DFT results

According to DFT-HSE06, Si on N's site with added H near the interface of Si3N4 on the polar faces of GaN (Ga-face GaN(0001)/Si3N4, interface no. 1, 3.9 Å on the GaN side) (remark: one site in one model; includes a wider rearrangement of the stack; its depth differs with its charge; this method missed its lab check) has a Fermi level position above the GaN VBM where the stable charge state changes between +4 and +3 of 1.52 eV, a Fermi level position above the GaN VBM where the stable charge state changes between +3 and +2 of 1.63 eV, a Fermi level position above the GaN VBM where the stable charge state changes between +2 and +1 of 2.30 eV and a Fermi level position above the GaN VBM where the stable charge state changes between +1 and 0 of 2.48 eV.
According to DFT-HSE06, an N vacancy with added F near the Al2SiO5/GaN(0001) interface (Ga-face GaN(0001)/Al2SiO5, interface no. 1, 1.5 Å on the GaN side) (remark: one site in one model; its depth differs with its charge; this method missed its lab check) has a Fermi level position above the GaN VBM where the stable charge state changes between +2 and 0 of 2.28 eV.
According to HISS, near-interface V_Ga, fully strained (pseudomorphic) Al0.25Ga0.75N on GaN(0001) (Al0.25Ga0.75N side of interface 2, which is the N-polar (000-1) face of GaN, 3.5 Å in, 4 N nearest neighbours) (remark: one site in one model; a metastable level in HSE06; the defect moves or rebonds away from this site; includes a wider rearrangement of the stack; the same calculation in HSE06 missed its lab check) has a Fermi level position above the GaN VBM where the stable charge state changes between +3 and +2 of 1.27 eV.
According to HISS, an N vacancy with added H near the Al2O3/GaN(0001) interface (Ga-face GaN(0001)/Al2O3, interface no. 1, 4.1 Å on the GaN side) (remark: one site in one model; a metastable level in HSE06; the passivant doesn't stay bonded at the defect; its depth differs with its charge; the same calculation in HSE06 missed its lab check) has a Fermi level position above the GaN VBM where the stable charge state changes between +4 and +3 of 0.82 eV.
At the HISS level, an N vacancy with added F near the interface of SiO2 on GaN(1-100) (0.5 Å into the GaN from interface 1) (remark: one site in one model; the same calculation in HSE06 missed its lab check) shows a Fermi level position above the GaN VBM where the stable charge state changes between +2 and 0 of 2.13 eV.